C13H22O (P21) by r2SCAN+rVV10 → density-of-states mass of conduction electrons 9.3 m_e, effective conduction band density of states (300 K) 7.2e+20 cm⁻³, energy offset of the second conduction band from the first 0.33 eV, mh* 8.8 m_e, effective hole mass for density of states calculations 9.8 m_e, effective density of states at the valence band edge at 300 K 7.7e+20 cm⁻³
BaLaAuSe3 (Cmcm, orthorhombic) by r2SCAN+rVV10 → density-of-states mass of conduction electrons 1.3 m_e, effective conduction band density of states (300 K) 3.8e+19 cm⁻³, energy offset of the second conduction band from the first 0.06 eV, mh* 0.69 m_e, effective hole mass for density of states calculations 0.75 m_e, effective density of states at the valence band edge at 300 K 1.6e+19 cm⁻³
C9H12LiNO3 (P-1, triclinic) by r2SCAN+rVV10 → density-of-states mass of conduction electrons 5.3 m_e, effective conduction band density of states (300 K) 3.1e+20 cm⁻³, energy offset of the second conduction band from the first 0.07 eV, mh* 7.8 m_e, effective hole mass for density of states calculations 10 m_e, effective density of states at the valence band edge at 300 K 8.1e+20 cm⁻³
BaCe2CoS5 (I4/mcm, tetragonal) by r2SCAN → density-of-states mass of conduction electrons 3.0 m_e, effective conduction band density of states (300 K) 1.3e+20 cm⁻³, spacing of the two lowest conduction bands in the spin channel of the CBM 0.10 eV, effective hole mass for density of states calculations 22 m_e, effective density of states at the valence band edge at 300 K 2.6e+21 cm⁻³, splitting between the top valence band and the next same-spin band 0.00 eV